Calculated properties

| Compound | System | Theory | Remark | Result |
|---|---|---|---|---|
| Ga-site vacancy with H added, near the interface of Al$_{2}$SiO$_{5}$ on GaN(0001) | at a depth of 3.5 Å in GaN, measured from interface 1 between its Ga face (0001) and Al$_{2}$SiO$_{5}$ | DFT (r2SCAN) | one site in one model; the defect moves or rebonds away from this site; includes a wider rearrangement of the stack; the same calculation in HSE06 missed its lab check | (+2/-1) charge transition level above the VBM of GaN 0.97 eV |
| N replacing O near the interface between an Al$_{2}$O$_{3}$ overlayer and GaN(0001) | 2.7 Å from the Ga-face GaN (0001) interface (interface 1) into the amorphous Al$_{2}$O$_{3}$, bonded to 3 Al | TASK | one site in one model; the same calculation in HSE06 missed its lab check | (0/-1) charge transition level above the VBM of GaN 0.92 eV |
| N vacancy close to the GaN(1$\bar{1}$00)/SiO$_{2}$ interface | distance from interface 1 into the GaN: 0.5 Å | DFT (r2SCAN) | one site in one model; one charge is only metastable; the same calculation in HSE06 missed its lab check | (-1/-2) charge transition level above the VBM of GaN 3.48 eV |
| O vacancy close to the GaN(0001)/HfO$_{2}$ interface | 1.5 Å from the N-face GaN (000$\bar{1}$) interface (interface 2) into the amorphous HfO$_{2}$, bonded to 3 Hf | HISS | one site in one model; one charge is only metastable; the glass itself may hold the carrier; the same calculation in HSE06 missed its lab check | (-1/-2) charge transition level above the VBM of GaN 4.56 eV |
| Al vacancy near the heterointerface of Al$_{0.25}$Ga$_{0.75}$N grown pseudomorphically on GaN(0001) | 4.2 Å into Al$_{0.25}$Ga$_{0.75}$N from interface 1, Ga-face (0001) GaN against Al$_{0.25}$Ga$_{0.75}$N, site bonded to 4 N | DFT (r2SCAN) | one site in one model; a metastable level in HSE06; the defect moves or rebonds away from this site; the same calculation in HSE06 missed its lab check | (+3/0) charge transition level above the VBM of GaN 0.16 eV |
| Ga on Si's site near the interface of Si3N4 on the polar faces of GaN | 4.0 Å into the amorphous Si3N4 from interface 1, the Ga face, (0001), of GaN against Si3N4, at a site bonded to 4 N | DFT (r2SCAN) | one site in one model; one charge is only metastable; the same calculation in HSE06 missed its lab check | (0/-1) charge transition level above the VBM of GaN -0.74 eV |